N on O's site in a stack of monoclinic HfO2(010) between Mo(110) electrodes (7.1 Å from the electrode's outer plane at interface 1, in the monoclinic HfO2, at a site bonded to 3 Hf, 9.4×10¹³ per cm²) was studied in LAK (remark: one site in one model), where its defect charge state with EF aligned to the electrode Fermi level equals -1 e, its Bader electron transfer from the defect to the electrode equals -0.25 and its Bader partial charge of N equals -1.72 e.